DFT results

WC run on rhombohedral SrCdSn2O6 (R3) (remark: doubtful: it includes the strain energy of another functional's geometry) finished: formation energy referenced to the R-3 phases of CdSnO3 and SrSnO3 = -2.989 meV per atom